Simulation summary

Compound  Symmetry  Method  Remark  Mixing enthalpy with respect to Cmcm V2B3 and Cmcm V2Al3 [meV per atom]
V2Al2B  Amm2, No. 38  DFT-LDA  doubtful: it includes the strain energy of another functional's geometry  260.2